First-principles data

AgRuTiY in P4mm, keeping the YScRuAg lattice; DFT-r2SCAN; intrinsic resistivity at 300 K: 49.7 uOhm cm
RhHf$_3$ in Fm$\bar{3}$m, keeping the Nb$_3$Rh lattice; DFT-PBEsol; intrinsic resistivity at 300 K: 21.2 uOhm cm
Ag$_3$Zn$_2$Sr in P6/mmm; DFT-PBEsol; intrinsic resistivity at 300 K: 9.0 uOhm cm
InCu$_3$ in I4/mmm; DFT-PBEsol; intrinsic resistivity at 300 K: 4.3 uOhm cm
V2Ru3Cu in P4/mmm; DFT-r2SCAN; intrinsic resistivity at 300 K: 15.3 uOhm cm
RuRh$_2$Ta in P4/mmm; DFT-r2SCAN; intrinsic resistivity at 300 K: 10.4 uOhm cm
HfPd2Al in P63/mmc; DFT-r2SCAN; intrinsic resistivity at 300 K: 22.4 uOhm cm
Mo$_2$Ta$_2$CN$_3$ in Pm; DFT-r2SCAN; intrinsic resistivity at 300 K: 27.1 uOhm cm